Simulation summary

compound  space group  case  theory  remark  substitution energy [eV]
ordered Hf0.625Zr0.375C  #156  substitutional vanadium on the zirconium site (site 2 of 3), site fraction 1/9  PET-OMat-S (machine-learned potential)  -  1.38
Cu2ZnSiS2Te2  C2  Sb substituting for Te, 1 in 8  HSE06  -  1.41
Nb2P4TaW  #25  substitutional titanium on the niobium site (site 2 of 2), site fraction 1/8  HSE06  -  -0.31
AlRu2Si  #123  substitutional platinum on the ruthenium site, site fraction 1/16  r²SCAN  doubtful  -0.62
Ir2Pt  #139  substitutional gallium on the platinum site, site fraction 1/9  r2SCAN+rVV10  -  -1.07
F6ReZn  #148  substitutional cadmium on the zinc site, site fraction 1/4  MACE-MPA-0 (machine-learned potential)  -  0.41
Ti5Ta3N4  P4mm  C substituting for N (site 4 of 4), 1 in 16  SevenNet-l3i5 (machine-learned potential)  -  0.17
Nb5WC3N3  P3m1  B substituting for N (site 2 of 3), 1 in 12  HSE06  -  2.40
fluorite-type In2Pt  -  substitutional tantalum on the indium site, site fraction 1/16  MACE-MPA-0 (machine-learned potential)  -  0.63
As4La2Ni3Ru  #21  substitutional phosphorus on the arsenic site (site 2 of 3), site fraction 1/12  GGA-PBEsol  -  -0.46
cubic In2O3  -  substitutional chromium on the indium site (site 1 of 2), site fraction 1/16  HSE06  doubtful: it includes the strain energy of another functional's geometry  -1.45
L12 Ir3Ti  -  substitutional scandium on the titanium site, site fraction 1/8  GGA-PBEsol  -  0.52
Au2Nb3  #139  substitutional platinum on the niobium site (next to 2 Au and 12 Nb), site fraction 1/15  HSE06  -  0.11
Mo5Sb4  I4/m  Sn substituting for Sb, 1 in 12  PET-MAD-S 1.6 (machine-learned potential)  -  0.25
Cu3GaSc2  #166  substitutional lithium on the gallium site, site fraction 1/4  r2SCAN+D3(BJ)-ATM  -  1.61
S4Se2SnW2  #1  substitutional arsenic on the sulfur site (site 4 of 4), site fraction 1/16  PET-OMat-S (machine-learned potential)  doubtful: it includes the strain energy of another functional's geometry  1.17